Computed values

sX-LDA predicts that ScSi₂ [Fm-3m] has a theoretical E_g of 0.00 eV. HSE12 predicts that Hf₈Si [I4/mmm] has a theoretical E_g of 0.00 eV. HSE06 gives Cs₂CoH₄ [I4/mmm] a theoretical E_g of 2.79 eV. PBEsol predicts that CuSiP₂ [I-42d] has a theoretical E_g of 0.00 eV. r²SCAN gives Ni₃P₂ [P4/mbm] (at 6 GPa) a theoretical E_g of 0.00 eV. HSE06 gives MgTaRu2 [P4/mmm] a theoretical E_g of 0.00 eV. HSE06 gives TiZrCN [R3m] (-2.4% uniaxial strain along [1-100], other dimensions held) a theoretical E_g of 0.00 eV. optB88-vdW predicts that scheelite-type BaWO₄ [I4₁/a] (+2.25% shear strain between [001] and [110]) has a theoretical E_g of 4.74 eV. HISS predicts that TaNbNi₂Si₂ [Pmn2₁] (at 12 GPa) has a theoretical E_g of 0.00 eV. AM05 predicts that Lu₂SnSe [R-3m] has a theoretical E_g of 0.00 eV. GW (G0W0 from HSE06) gives Al₃PO₇ [R3m] a theoretical E_g of 8.87 eV. HSE06 gives Ag₂HgGeSeTe₃ [Ama2] a theoretical E_g of 0.16 eV.